Formula; Space group; Case; Method; Remark; Result
ZrTiAu; I4mm; -; GGA-PBEsol; -; "average vF 3.256 10⁵ m/s; GH 51.60 GPa; isotropic Young's modulus in the Voigt–Reuss–Hill (VRH) scheme 137.7 GPa; C11 199.9 GPa; C12 92.70 GPa; C13 121.0 GPa"
CuScCl₄; I-4; -; evGW0@PBEsol; -; calculated band-gap energy 5.35 eV
ordered Mg₀.₅Zn₀.₅S₀.₇₅Se₀.₂₅; Pm; uniaxially strained by -0.8% along [010]; HSE; -; calculated band-gap energy 3.36 eV
PdCu₂; Fd-3m; -; HSE; -; calculated band-gap energy 0.00 eV
Sr₂Ag₂AsPO₈; Amm2; uniaxially strained by -1% along [010]; vdW-DF-cx; -; calculated band-gap energy 1.61 eV
Ba₃CoO₆; C2/m; -; r²SCAN; -; avg. NN distance at the Co site (6 neighbors) 1.841 Å
Mg₆IrCu₂; P-3m1; -; GGA-PBEsol; -; compression modulus 66 GPa
Cs₂MoF₅; P4/mmm; under biaxial strain of -1.5% in the (001) plane; r2SCAN+SOC; not the ground state; magnetic moment per atom 0.37 Bohr magnetons per atom
Na2TlNbO4; I-42m; -2% biaxial strain in the (001) plane; r²SCAN; -; "strain energy 2.619 meV/atom; average in-plane normal stress (+ tensile, − compressive) -1.192 GPa"
ordered Al₁.₇₅In₀.₂₅O₃; Pm; -; r²SCAN; -; "lowest Γ-point phonon frequency excluding acoustic modes (imaginary reported as negative) -29.64 cm-1; average ε∞ 2.922; static refractive index n(0) averaged over directions 1.710"
Zr6GaSi; P-6m2; -; GGA-PBEsol; -; calculated band-gap energy 0.00 eV
TiTaMg₂; P4/mmm; -; MACE-MPA-0 (machine-learned potential); -; V/N 19.1 Å3/atom